DFT results

Ba2GePd2 (space group Fdd2, no. 43) by DFT-r2SCAN => electrons per atom (filled shells, Ba 5p) 6.0, band centre from the Fermi level (filled shells, Ba 5p) -14.29 eV, electrons per atom (filled shells, Pd 4d) 9.5, band centre from the Fermi level (filled shells, Pd 4d) -3.17 eV, electrons per atom (filled shells, Ge 4s) 1.6, band centre from the Fermi level (filled shells, Ge 4s) -8.64 eV
Cu2Gd3Ge4 (space group C2/m, no. 12) by DFT-r2SCAN => electrons per atom (filled shells, Ge 4s) 1.3, band centre from the Fermi level (filled shells, Ge 4s) -9.10 eV, electrons per atom (filled shells, Ge 4p) 3.1, band centre from the Fermi level (filled shells, Ge 4p) -3.03 eV
MgCr2Sb2(PO4)4 (space group P-1) by r2SCAN+U => electrons per atom (filled shells, Cr 3d) 4.4, band centre from the valence band top (filled shells, Cr 3d) -1.20 eV, electrons per atom (filled shells, Sb 5s) 1.7, band centre from the valence band top (filled shells, Sb 5s) -7.51 eV, electrons per atom (filled shells, Sb 5p) 1.4, band centre from the valence band top (filled shells, Sb 5p) -6.03 eV
HoS6Sb2Tl3 (space group C2/m, no. 12) by r2SCAN+rVV10 => electrons per atom (filled shells, Tl 6s) 1.9, band centre from the valence band top (filled shells, Tl 6s) -4.50 eV, electrons per atom (filled shells, Tl 6p) 1.0, electrons per atom (filled shells, Ho 5d) 1.8, electrons per atom (filled shells, Sb 5s) 1.9, band centre from the valence band top (filled shells, Sb 5s) -7.81 eV
In15Mg4Sn (space group P4/mmm, no. 123) by DFT-r2SCAN => electrons per atom (filled shells, In 5s) 1.3, band centre from the Fermi level (filled shells, In 5s) -4.84 eV, electrons per atom (filled shells, In 5p) 2.0, band centre from the Fermi level (filled shells, In 5p) -3.50 eV, electrons per atom (filled shells, Sn 5s) 1.6, band centre from the Fermi level (filled shells, Sn 5s) -6.36 eV
As3ClO12Pb5 (space group P63/m, no. 176) by DFT-r2SCAN => electrons per atom (filled shells, Pb 6s) 1.9, band centre from the valence band top (filled shells, Pb 6s) -5.17 eV, electrons per atom (filled shells, Pb 6p) 0.9, band centre from the valence band top (filled shells, Pb 6p) -3.13 eV, electrons per atom (filled shells, As 4s) 0.5, band centre from the valence band top (filled shells, As 4s) -8.50 eV
HfMn6GaGe5 (space group P6mm) by DFT-r2SCAN => electrons per atom (filled shells, Ga 4p) 2.4, band centre from the Fermi level (filled shells, Ga 4p) -3.17 eV, electrons per atom (filled shells, Ge 4s) 1.4, band centre from the Fermi level (filled shells, Ge 4s) -9.07 eV, electrons per atom (filled shells, Ge 4p) 3.0, band centre from the Fermi level (filled shells, Ge 4p) -3.74 eV
Cu2La3Pt4 (space group C2/m, no. 12) by DFT-r2SCAN => electrons per atom (filled shells, Cu 3d) 9.7, band centre from the Fermi level (filled shells, Cu 3d) -2.90 eV
Nb12Pd3Ta (space group Pmmm, no. 47) by DFT-r2SCAN => electrons per atom (filled shells, Ta 5d) 3.9, band centre from the Fermi level (filled shells, Ta 5d) -1.90 eV, electrons per atom (filled shells, Nb 4d) 4.2, band centre from the Fermi level (filled shells, Nb 4d) -2.01 eV, electrons per atom (filled shells, Pd 4d) 9.0, band centre from the Fermi level (filled shells, Pd 4d) -3.95 eV
CoMg2Y2 (space group C2/c, no. 15) by DFT-r2SCAN => electrons per atom (filled shells, Y 4d) 2.3, band centre from the Fermi level (filled shells, Y 4d) -1.41 eV, electrons per atom (filled shells, Co 3d) 8.0, band centre from the Fermi level (filled shells, Co 3d) -1.82 eV
As4Ba3Si (space group Pnma, no. 62) by r2SCAN+rVV10 => electrons per atom (filled shells, Ba 5p) 6.0, band centre from the valence band top (filled shells, Ba 5p) -13.03 eV, electrons per atom (filled shells, Si 3p) 2.5, electrons per atom (filled shells, As 4s) 1.7, band centre from the valence band top (filled shells, As 4s) -9.73 eV, electrons per atom (filled shells, As 4p) 4.3
La2Ni3AlGe4 (space group P-4m2) by DFT-r2SCAN => electrons per atom (filled shells, Al 3p) 2.1, band centre from the Fermi level (filled shells, Al 3p) -4.47 eV, electrons per atom (filled shells, Ge 4s) 1.3, band centre from the Fermi level (filled shells, Ge 4s) -8.94 eV, electrons per atom (filled shells, Ge 4p) 3.0, band centre from the Fermi level (filled shells, Ge 4p) -3.30 eV
Ga2InMg6 (space group Immm, no. 71) by DFT-r2SCAN => electrons per atom (filled shells, Ga 4p) 3.4, band centre from the Fermi level (filled shells, Ga 4p) -2.83 eV
AsSe (space group P212121, no. 19) by r2SCAN+rVV10 => electrons per atom (filled shells, As 4s) 1.8, band centre from the valence band top (filled shells, As 4s) -10.50 eV, electrons per atom (filled shells, As 4p) 2.9, electrons per atom (filled shells, Se 4p) 4.3, band centre from the valence band top (filled shells, Se 4p) -2.89 eV
Au2CaGe2 (space group I4/mmm, no. 139) by DFT-r2SCAN => electrons per atom (filled shells, Au 5d) 9.7, band centre from the Fermi level (filled shells, Au 5d) -5.15 eV, electrons per atom (filled shells, Ge 4s) 1.6, band centre from the Fermi level (filled shells, Ge 4s) -9.01 eV, electrons per atom (filled shells, Ge 4p) 3.3, band centre from the Fermi level (filled shells, Ge 4p) -3.63 eV
LaRuSb3 (space group Pbcm, no. 57) by r2SCAN+rVV10 => electrons per atom (filled shells, La 5d) 2.3, band centre from the Fermi level (filled shells, La 5d) -2.79 eV, electrons per atom (filled shells, La 4f) 0.2, band centre from the Fermi level (filled shells, La 4f) -1.65 eV, electrons per atom (filled shells, Ru 4d) 7.6, band centre from the Fermi level (filled shells, Ru 4d) -2.48 eV